Simulation summary

compound & symmetry & method & absorption cross section per particle volume (C_abs/V) for a small sphere immersed in water, 400 to 700 nm [μm²/μm³] & absorption cross section per particle volume (C_abs/V) for a small sphere immersed in water, 700 to 1350 nm [μm²/μm³] \\
\hline
SrAg₁₀Al₂ & #69 & r2SCAN meta-GGA & 21 & 2.6 \\
Y₁₂Cu₅In & #71 & r2SCAN meta-GGA & 23 & 5.3 \\
Sc4Al3 & P6/mmm & r2SCAN meta-GGA & 23 & 5.3 \\
Ba₄Se₂BrCl & #10 & r2SCAN+rVV10 & 5.3 & 47 \\
TbCuSb₂ & #129 & r2SCAN meta-GGA & 13 & 6.0 \\
Nd2Ni2In & P4/mbm & r2SCAN meta-GGA & 17 & 5.3 \\
Sc₇Al & #225 & r2SCAN meta-GGA & 25 & 5.3 \\
Ba₃Au₃Zn₈ & #71 & r2SCAN meta-GGA & 21 & 6.7 \\